First-principles data

Calculations on an O atom (bonded to 1 In and 2 Ga; 3.44 Å from the defect) at an O vacancy holding one H (charge +1; as H on metal; the missing O was bonded to 2 In and 1 Ga; nearest metals Ga at 1.9 Å, In at 2.1 Å, In at 2.7 Å, In at 3.5 Å and In at 3.6 Å) in amorphous InGaZnO4 with r2SCAN (remark: not checked against measurements; a learned potential made the glass; without the cell's charged background, about 0.2 eV higher per unit of positive charge; with the core hole its sign may differ) yield an initial-state O 1s core-level shift (CLS) from the mean O binding energy in the defect-free film of -0.12 eV and an initial-state chemical shift of the O 1s XPS binding energy from the same atom's defect-free value of 0.08 eV.